Calculations on a neutral zinc-site vacancy (V_Zn) (5-fold site) in tetragonal Ca2Ag4Zn3Al (P-4m2, no. 115) (30-atom host supercell) with HSE06 hybrid DFT yield a density of states within about 0.4 eV of the Fermi energy of 0.362 states/eV per atom.
With HSE06 hybrid DFT, we obtain for As substituting for Te (site 3 of 8) in MgCd7Te8 (Cm) (1 in 24) (remark: doubtful: it includes the strain energy of another functional's geometry) a substitution energy of 2.0 eV.
With r2SCAN+SOC, we obtain for a neutral argon interstitial defect (Ar_i) in tetragonal Mg3Sc4Ru (P4/mmm, no. 123) (32-atom host supercell) a density of states within about 0.4 eV of the Fermi energy of 0.712 states/eV per atom.
With BEEF-vdW, we obtain for the (10-11) rhombohedral Fe4Ni surface (R-3m, no. 166) (6.3 Å thick film) an electron work function of 4.5 eV.
With DFT (PBEsol), we obtain for a neutral scandium interstitial (Sc_i) in rhombohedral yttrium orthoscandate (R-3, no. 148) (vs. pure elements, 40 atoms/cell) a formation energy E_f of 1.9 eV.
With HISS, we obtain for the (100) surface of CaPdAuAg (I-4m2) (6.3 Å film) (remark: doubtful) a density of states within about 0.2 eV of the Fermi energy of 0.321 states/eV per atom.
Calculations on antimony at the gold position (Sb_Au) in trigonal Pd2AuSe3 (P-3m1, no. 164) (substituted fraction x = 1/6) with HSE06 hybrid DFT yield a density of states within about 0.4 eV of the Fermi energy of 0.162 states/eV per atom.
With r2SCAN+D3(BJ)-ATM, we obtain for orthorhombic SrMo15 (Cmmm, no. 65) (intermediate pair configuration) (remark: doubtful) a pair interaction energy (negative = attractive) of 0.109 eV.
With r2SCAN+SOC, we obtain for a neutral nitrogen interstitial defect (N_i) in orthorhombic ZrNb2C3 (Immm, no. 71) (30-atom host supercell) a density of states within about 0.4 eV of the Fermi energy of 0.297 states/eV per atom.
Calculations on cubic ordered RhCoHgAl0.25Ga0.75 (P-43m, no. 215) with DFT (PBEsol) yield a density of states within about 0.4 eV of the Fermi energy of 0.884 states/eV per atom, a degree of spin polarisation around EF of -18.33 %, a largest atomic spin magnetic moment of 0.241 μ_B and an alloy formation enthalpy from the F-43m parent compounds RhCoHgAl and RhCoHgGa of -1.034 meV atom⁻¹.
With PBEsol+DMFT, we obtain for ScFeGe (I4/mmm) a computed bandgap of 0.0 eV.
Calculations on tetragonal Sc5Ru4Au (P4/mmm, no. 123) with HSE06 hybrid DFT (remark: doubtful: it includes the strain energy of another functional's geometry) yield a formation energy of -0.8 eV atom⁻¹.
With DFT-LDA, we obtain for zinc at the gallium position (Zn_Ga) (site 1 of 5) in trigonal Ga5AlP3As3 (P3m1, no. 156) (substituted fraction x = 1/15) a computed largest gap near EF of 0.515 eV and a computed highest occupied to lowest unoccupied eigenvalue gap of 0.000 eV.
With HSE06 hybrid DFT, we obtain for the (010) monoclinic MgAgInSe3 surface (Cm, no. 8) (6.4 Å thick film) a VBM depth below vacuum of 6.1 eV.
With r2SCAN meta-GGA, we obtain for the (10-11) rhombohedral TaNb6Co6 surface (R-3m, no. 166) (8.4 Å thick film) a density of states within about 0.2 eV of the Fermi energy of 1.255 states/eV per atom.
Calculations on neutral antisite tin on the rhodium sublattice (Sn_Rh) in tetragonal LaIrRhSnP (P4/nmm, no. 129) (30-atom host supercell) with HSE06 hybrid DFT yield a density of states within about 0.4 eV of the Fermi energy of 0.323 states/eV per atom.